Relaxed structures from a DFT study of one impact of a neutral 50 eV Ar atom on Si(100)-(2×1), with one F on each dimer atom; on a line that passes 1.24 Å from F 1.5 Å above the top and 0.74 Å from F 1.5 Å above the top

They can include metastable forms, forms that only their symmetry keeps from distorting, and reference structures, such as a clean host or a free molecule. Many lattices were held, and may come from another functional. Learned potentials proposed many of the starting structures, and made any amorphous part.

A slab after an impact (16 F, 32 H and 144 Si atoms), relaxed in r2SCAN with the first 64 atoms held:
192
Lattice="10.8715 10.8715 0 -10.8715 10.8715 0 0 0 27.2" pbc="T T F"
H 0.805 0.805 2.004
H 1.912 1.912 2.004
H -1.914 3.522 2
H 3.523 3.523 2.004
H -0.804 4.632 2
H 4.63 4.63 2.004
H -4.63 6.241 2.004
H 0.804 6.24 2
H 6.241 6.241 2.004
H -3.523 7.348 2.004
H 1.914 7.35 2
H 7.348 7.348 2.004
H -7.35 8.957 2
H -1.912 8.959 2.004
H 3.522 8.957 2
H 8.959 8.959 2.004
H -6.24 10.068 2
H -0.806 10.066 2.004
H 4.632 10.068 2
H 10.066 10.066 2.004
H -4.632 11.675 2
H 0.805 11.677 2.004
H 6.24 11.675 2
H -3.522 12.786 2
H 1.912 12.784 2.004
H 7.35 12.786 2
H -1.914 14.393 2
H 3.523 14.395 2.004
H -0.804 15.503 2
H 4.63 15.502 2.004
H 0.804 17.111 2
H 1.914 18.221 2
Si 0 0 2.927
Si -2.718 2.718 2.927
Si 2.718 2.718 2.927
Si -5.436 5.436 2.927
Si 0 5.436 2.927
Si 5.436 5.436 2.927
Si -8.154 8.154 2.927
Si -2.718 8.154 2.927
Si 2.718 8.154 2.927
Si 8.154 8.154 2.927
Si -5.436 10.872 2.927
Si 0 10.872 2.927
Si 5.436 10.872 2.927
Si -2.718 13.589 2.927
Si 2.718 13.589 2.927
Si 0 16.307 2.927
Si -1.359 1.359 4.286
Si -4.077 4.077 4.286
Si 1.359 4.077 4.286
Si -6.795 6.795 4.286
Si -1.359 6.795 4.286
Si 4.077 6.795 4.286
Si -9.513 9.513 4.286
Si -4.077 9.513 4.286
Si 1.359 9.513 4.286
Si 6.795 9.513 4.286
Si -6.795 12.231 4.286
Si -1.359 12.231 4.286
Si 4.077 12.231 4.286
Si -4.077 14.948 4.286
Si 1.359 14.948 4.286
Si -1.359 17.666 4.286
Si -2.704 5.413 5.643
Si 2.718 5.435 5.648
Si -0.007 8.156 5.625
Si 5.433 8.158 5.648
Si -8.154 10.868 5.636
Si -2.716 10.872 5.649
Si 2.702 10.881 5.615
Si -5.434 13.586 5.627
Si 5.44 13.595 5.629
Si -2.721 16.312 5.63
Si 0.001 19.027 5.63
Si 0.005 2.71 5.66
Si -5.429 8.153 5.65
Si 8.157 10.871 5.651
Si -0.004 13.6 5.653
Si 2.721 16.31 5.65
Si -1.373 4.042 7.038
Si -4.042 6.787 6.989
Si 1.327 6.797 6.981
Si -6.792 9.531 7.001
Si -1.341 9.508 6.997
Si 4.034 9.526 6.966
Si -9.504 12.208 7.016
Si -4.079 12.249 6.993
Si 1.37 12.229 6.992
Si 6.787 12.246 6.993
Si -6.783 14.93 6.991
Si 4.097 14.945 6.995
Si -1.362 14.988 7.003
Si -4.065 17.662 6.998
Si 1.362 17.693 6.997
Si -1.343 20.372 7.002
Si -5.38 5.414 8.34
Si 2.662 8.18 8.32
Si 5.359 10.925 8.295
Si -2.73 13.625 8.343
Si 2.732 13.587 8.345
Si -5.417 16.282 8.34
Si -0.017 5.441 8.359
Si -2.676 8.133 8.357
Si -8.15 8.178 8.361
Si -5.44 10.905 8.359
Si 0.026 10.863 8.353
Si 8.151 13.526 8.429
Si -8.122 13.558 8.358
Si -0.017 16.375 8.363
Si -2.708 19.023 8.36
Si 0.032 21.691 8.387
Si 1.333 4.026 9.642
Si -6.756 6.793 9.628
Si 3.997 6.75 9.578
Si -4.055 9.52 9.636
Si 6.68 9.513 9.553
Si -1.35 12.251 9.635
Si 1.36 14.972 9.628
Si -4.044 4.084 9.779
Si -1.332 6.8 9.786
Si -9.463 9.522 9.809
Si 1.37 9.53 9.776
Si 9.487 12.067 9.768
Si -6.763 12.251 9.794
Si 4.076 12.263 9.769
Si -4.055 14.966 9.767
Si -1.33 17.734 9.808
Si 5.335 8.135 10.857
Si 2.762 16.295 10.94
Si -0.004 2.659 10.986
Si 2.698 5.404 10.96
Si -5.406 8.155 10.963
Si -2.7 10.884 10.961
Si 0.003 13.618 10.961
Si 7.967 10.711 11.065
Si 5.431 13.641 11.149
Si -2.686 16.334 11.133
Si -2.679 5.437 11.175
Si 0.028 8.168 11.172
Si -8.107 10.894 11.193
Si 2.729 10.901 11.158
Si -5.398 13.622 11.177
Si 0.086 19.044 11.229
Si 6.828 7.005 12.268
Si -1.251 4.032 12.44
Si 4.137 4.244 12.435
Si 1.455 6.765 12.432
Si -4.094 6.854 12.432
Si -6.702 9.46 12.443
Si 4.164 9.492 12.399
Si -1.388 9.584 12.43
Si -3.996 12.192 12.437
Si 1.316 12.31 12.422
Si 6.837 12.263 12.417
Si -1.291 14.929 12.441
Si 4.04 15.019 12.436
Si 1.496 17.583 12.412
Si 1.408 1.492 12.46
Si 7.809 9.058 12.888
Si -0.795 20.093 13.194
Si -2.174 2.216 13.606
Si 2.334 3.326 13.633
Si 0.556 4.963 13.635
Si -5.896 5.945 13.628
Si 5.081 6.106 13.592
Si -7.599 7.645 13.635
Si 3.269 7.699 13.616
Si -3.19 8.668 13.624
Si -4.897 10.378 13.631
Si 5.994 10.436 13.57
Si -0.483 11.397 13.622
Si -2.191 13.109 13.629
Si 2.229 14.109 13.626
Si 0.533 15.822 13.629
Si -0.351 0.615 13.753
F -0.109 19.228 14.388
F 2.723 2.952 15.147
F -5.521 5.566 15.146
F 5.516 5.76 15.102
F 2.858 8.019 15.139
F -2.809 8.296 15.142
F 5.68 10.584 15.138
F -0.101 11.025 15.14
F 8.276 13.433 15.122
F 2.609 13.74 15.146
F 0.167 16.191 15.15
F 0.144 5.301 15.153
F -7.949 7.998 15.162
F -5.261 10.748 15.153
F -2.557 13.473 15.153
F 0.009 0.545 15.325
